Simulation summary

According to r2SCAN with HSE06 band edges, a Gd substitutional on Na in AsNa$_{3}$S$_{3}$ (P2$_{1}$3) (position 4a, x/a = 0.82, y/b = 0.82, z/c = 0.82) (remark: further charges may be stable) has a number of unpaired electrons outside 4f shells in charge state +2 of 0.00, a number of unpaired electrons outside 4f shells in charge state +1 of 1 and a number of unpaired electrons outside 4f shells in charge state 0 of 0.00.